Calculated properties

With r²SCAN+rVV10, we obtain for a surface Ru atom (bonded to 6 Al and 4 Ru, and to As of the adsorbate; 0.1 Å above the adsorbate-free surface's top heavy atom) beside intact adsorbed AsH3 on bare RuAl(110) (coverage 1.00 per nm²) (remark: at best metastable, as a reacted form is lower) a shortest Ru–Al bond of 2.57 angstrom, a d_max(Ru–Al) of 2.65 angstrom, a lower end of the Ru–Ru bond-length range of 3.01 angstrom, a longest Ru–Ru bond length of 3.05 angstrom and a Ru(surface)-As(adsorbate) bond distance of 2.42 angstrom.